compound & theory & elastic modulus c45 [GPa] & elastic modulus c46 [GPa] & elastic modulus c56 [GPa] \\
\hline
triclinic SmBO3 & r2SCAN meta-GGA & -1.4 & -8.9 & -14.4 \\